Simulation summary

N12 run on Sn2Rh [Fm-3m], +1% (001) biaxial strain (remark: without LO-TO splitting) finished: top zone-centre optical mode = 161 1/cm